- Al2TaNbO8 [Cm], neutral Al vacancy (site 1 of 2), 36-atom cell: r²SCAN+rVV10 total magnetization of the cell 3 μB, maximum atom-resolved spin moment 0.716 μB
- In3AlAs3Sb [Pmm2], neutral Al-on-Sb antisite, 32-atom cell: PBEsol (remark: doubtful: the moment doesn't fit the electron count, so bands are partly filled on this k-mesh) total magnetization of the cell 0.889 μB, maximum atom-resolved spin moment 0.131 μB
- In7Te10 [R32], Ti substituting for In (site 1 of 3), 1 in 14: r2SCAN total magnetization of the cell 1 μB, maximum atom-resolved spin moment 0.974 μB
- HgMnF₆ [R3̄], neutral point defect Hᵢ, 32-atom simulation cell: PBEsol total magnetization of the cell 13 μB, maximum atom-resolved spin moment 3.247 μB
- InAlAsSb [P-4m2], neutral Sb-on-Al antisite, 32-atom cell: r²SCAN+D4 (remark: doubtful) total magnetization of the cell 0.222 μB, maximum atom-resolved spin moment 0.038 μB
- HgMnO₃ [R3̄], neutral point defect V_O, 40-atom simulation cell: LDA+U total magnetization of the cell 0.000 μB, maximum atom-resolved spin moment 3.025 μB
- CoTeI, neutral Co vacancy in a sheet, 36-atom cell: r2SCAN total magnetization of the cell 1 μB, maximum atom-resolved spin moment 0.168 μB
- MgTa2O6 [P42/mnm], Ru substituting for Ta, 1 in 8: LDA total magnetization of the cell 3 μB, maximum atom-resolved spin moment 1.793 μB
- thortveitite-type Sc₂Si₂O₇, point defect Pb_Sc, substituted fraction x = 1/6: r2SCAN total magnetization of the cell 0.999 μB, maximum atom-resolved spin moment 0.266 μB
- BaMnAs₂O₈ [C2/m], neutral point defect V_As, 36-atom simulation cell: r2SCAN (remark: not the ground state) total magnetization of the cell 8 μB, maximum atom-resolved spin moment 2.791 μB
- NiPbF₆ [R3̄], point defect Sn_Pb, substituted fraction x = 1/4: r²SCAN+rVV10 total magnetization of the cell 8 μB, maximum atom-resolved spin moment 1.750 μB
- Cs6AlSb3 [P21/m], Ge substituting for Sb (8-fold site), 1 in 12: SCAN0 total magnetization of the cell 1 μB, maximum atom-resolved spin moment 0.284 μB
- Sr₃CaFe₄O₁₂ [Amm2], neutral point defect V_O (site 5 of 5), 40-atom simulation cell: HISS total magnetization of the cell 34 μB, maximum atom-resolved spin moment 3.897 μB
- MgFe2O4 [P2/m], Ti substituting for Fe, 1 in 8: PBEsol total magnetization of the cell 4.024 μB, maximum atom-resolved spin moment 3.390 μB
- Zn₂SiO₄ [I4̄2d], point defect Cd_Si, substituted fraction x = 1/4: PBEsol+SOC total magnetization of the cell 1.998 μB, maximum atom-resolved spin moment 0.301 μB, largest orbital moment magnitude on any atom 0.006 μB
- ordered In₀.₂₅Al₀.₇₅N [P2₁], point defect C_N (site 1 of 4), substituted fraction x = 1/16: PBEsol total magnetization of the cell 1 μB, maximum atom-resolved spin moment 0.379 μB
- Mg2Cd3S4Se [R3m], Mn substituting for Cd (site 3 of 3), 16.7% Mn: PBEsol+SOC total magnetization of the cell 4.999 μB, maximum atom-resolved spin moment 4.332 μB, largest orbital moment magnitude on any atom 0.002 μB
- orthorhombic V₂O₅ [Pmmn], point defect Ge_V, substituted fraction x = 1/8: r2SCAN total magnetization of the cell 1 μB, maximum atom-resolved spin moment 0.783 μB
- beta-Ga₂Se₃ [Cc], point defect C_Ga (site 2 of 2), substituted fraction x = 1/12: PBEsol total magnetization of the cell 1 μB, maximum atom-resolved spin moment 0.385 μB
- CuO [P42/mmc], Mn substituting for Cu, 1 in 16: HSE06 total magnetization of the cell 3.205 μB, maximum atom-resolved spin moment 3.403 μB
- ordered Cd₀.₇₅Zn₀.₂₅S [Amm2], neutral point defect V_Cd (site 1 of 2), 32-atom simulation cell: HSE06 total magnetization of the cell 2 μB, maximum atom-resolved spin moment 0.345 μB
- Föppl-structure LiO, point defect Fe_Li (site 1 of 2), substituted fraction x = 1/36: PBEsol+SOC total magnetization of the cell 2.997 μB, maximum atom-resolved spin moment 2.921 μB, largest orbital moment magnitude on any atom 0.591 μB
- VSnS₂Se₂ [Pm], point defect Bi_Sn (next to 1 S and 5 Se), x_Bi = 25%: HSE06+D3(BJ) total magnetization of the cell 3.366 μB, maximum atom-resolved spin moment 1.292 μB
- CaV2O6 [C2/m], Ti substituting for V, 1 in 6: r2SCAN total magnetization of the cell 0.999 μB, maximum atom-resolved spin moment 0.469 μB
- AsS2 [P21], Fe substituting for S (site 4 of 8), 1 in 16: DD-RSH-CAM total magnetization of the cell 2 μB
- RaMg2S3 [Immm], Bi substituting for S (6-fold site), 1 in 27: r²SCAN+D3(BJ)-ATM total magnetization of the cell 1 μB, maximum atom-resolved spin moment 0.325 μB
- ScAl₂N₃ [P3m1], neutral point defect V_Al (site 1 of 4), 48-atom simulation cell: r2SCAN total magnetization of the cell 3 μB, maximum atom-resolved spin moment 0.508 μB
- LiNbO₂ [P6₃/mmc], point defect Pb_Nb, substituted fraction x = 1/8: PBEsol (remark: doubtful: the moment doesn't fit the electron count, so bands are partly filled on this k-mesh) total magnetization of the cell 0.873 μB, maximum atom-resolved spin moment 0.077 μB
- Sc3InAl2N6 [Pmmm], Hg substituting for Al, 1 in 8: mBEEF (remark: doubtful) total magnetization of the cell 0.950 μB
- MgCdZnO₃ [P6₃mc], neutral point defect V_Zn, 48-atom simulation cell: Hartree-Fock total magnetization of the cell 2 μB, maximum atom-resolved spin moment 0.736 μB
- BaSi2 [P4332], Cr substituting for Si, 1 in 16: LDA (remark: doubtful) total magnetization of the cell 4.002 μB
- NaCaLuH₆ [P6̄], neutral point defect V_H (10-fold site), 27-atom simulation cell: PBEsol total magnetization of the cell 1 μB, maximum atom-resolved spin moment 0.058 μB